First-principles data

formula	symmetry	system	method	remark	result
GaAl<sub>4</sub>As<sub>4</sub>Sb	I-4m2	-	M08-SO	-	calculated direct band gap 3.421 eV
CaMg<sub>2</sub>H<sub>6</sub>	P4/mmm	+2.4% biaxial strain in the (110) plane	r²SCAN+D3(BJ)-ATM	without LO-TO splitting	highest optical phonon frequency at Γ 1672 cm⁻¹
CaIn<sub>2</sub>SnO<sub>6</sub>	R3	-0.75% biaxial strain in the (10-10) plane	DFT-LDA	-	cell volume per atom 12.7 Å³ per atom
CdRhNiHg	F-43m	-	r²SCAN	-	softest optical mode frequency at q = 0 (negative if unstable) 129.5 cm⁻¹
Mg<sub>2</sub>La<sub>2</sub>Ag<sub>3</sub>AuGa<sub>2</sub>	C2	-	GGA-PBEsol	-	E<sub>form</sub> -0.39 eV atom⁻¹
Pb<sub>2</sub>CdSn<sub>3</sub>S<sub>6</sub>	C2/m	-	SevenNet-l3i5 (machine-learned potential)	-	K<sub>0</sub> 30 GPa
MgYPd<sub>4</sub>	F-43m	-	HSEsol	-	K<sub>0</sub> 137 GPa
Zr<sub>2</sub>TiN	Immm	-	PET-MAD-S 1.6 (machine-learned potential)	-	softest optical mode frequency at q = 0 (negative if unstable) 156.4 cm⁻¹
Sc<sub>4</sub>P<sub>3</sub>Se	Pm-3m	-	SevenNet-l3i5 (machine-learned potential)	-	K<sub>0</sub> 104 GPa
Au<sub>2</sub>GeSSe<sub>2</sub>	Imm2	-	AM05	-	average DOS within approximately ±0.2 eV of the Fermi level 0.396 states/eV per atom
BaCa3Ir2Ag2N2	Fmmm	-	r²SCAN-L	-	E<sub>form</sub> -0.57 eV atom⁻¹
Y<sub>3</sub>LiNiCuAl<sub>3</sub>	P-6	-	MS2	-	average DOS within approximately ±0.2 eV of the Fermi level 0.812 states/eV per atom
KLi<sub>2</sub>F<sub>3</sub>	Immm	-	GGA-PBEsol	without LO-TO splitting	highest optical phonon frequency at Γ 476 cm⁻¹
HgGa<sub>4</sub>As<sub>4</sub>S	R3m	-	SCAN	-	calculated E<sub>g</sub> 0.45 eV
Au<sub>4</sub>Sn<sub>2</sub>Se<sub>3</sub>STe<sub>2</sub>	P1	on the lattice of Ag4Sn2Se3STe2	HSE	-	calculated direct band gap 1.583 eV
MgBeZn<sub>2</sub>S<sub>4</sub>	P3m1	-	PET-OMat-S (machine-learned potential)	without LO-TO splitting	highest optical phonon frequency at Γ 571 cm⁻¹
ilmenite-type zinc metagermanate	R-3	-1.5% biaxial strain in the (11-20) plane	r²SCAN	-	strain energy E<sub>s</sub> 4.880 meV per atom; average in-plane stress (tensile positive) -5.410 GPa
MgNiO<sub>2</sub>	Pmmm	-3% uniaxial strain along [001]	GGA-PBEsol	-	cell volume per atom 8.8 Å³ per atom
scandium orthovanadate (ScVO<sub>4</sub>)	P2/c	at 12 GPa	r²SCAN+D3(BJ)	-	mean clamped-ion dielectric constant 6.181; static refractive index n(0) averaged over directions 2.486
Cd<sub>4</sub>Hg<sub>2</sub>STe<sub>5</sub>	P3m1	+1% biaxial strain in the (0001) plane	r²SCAN	-	softest optical mode frequency at q = 0 (negative if unstable) 11.39 cm⁻¹
In4BiSb3	I4mm	-	sX-LDA	-	calculated E<sub>g</sub> 0.00 eV
CuIn2	P4/nmm	-	DFT-LDA	doubtful	average DOS within approximately ±0.2 eV of the Fermi level 0.379 states/eV per atom
HfTiSi	P4/nmm	+2.4% uniaxial strain along [110]	HISS	-	cell volume per atom 17.3 Å³ per atom
SnPb3Te4	Pm-3m	-	rVV10+SOC	-	cell volume per atom 35.3 Å³ per atom
Zn3IrSn8	Pm-3m	-	r²SCAN+SOC	-	average DOS within approximately ±0.4 eV of the Fermi level 0.480 states/eV per atom
SrSnBr<sub>6</sub>	Fm-3m	-	r²SCAN	doubtful	hole effective mass (harmonic mean over directions) 1.710 m_e
WTlOI<sub>4</sub>	C2/m	-	r²SCAN+rVV10	-	E<sub>form</sub> -0.96 eV atom⁻¹
SrPb2SnTe4	P4/mmm	-	HSE	-	calculated E<sub>g</sub> 1.06 eV
Sc3Se2S2	C2/m	-	r²SCAN	-	calculated E<sub>g</sub> 0.00 eV
Ca<sub>2</sub>MgTe<sub>3</sub>	P-3m1	-	r²SCAN	without LO-TO splitting	highest optical phonon frequency at Γ 244 cm⁻¹
VTaP<sub>2</sub>	Pmc2<sub>1</sub>	-	r²SCAN+SOC	-	average DOS within approximately ±0.2 eV of the Fermi level 0.438 states/eV per atom
Sr<sub>2</sub>ZnTeO<sub>6</sub>	C2/m	-	BLYP	doubtful: it includes the strain energy of another functional's geometry	E<sub>form</sub> -1.91 eV atom⁻¹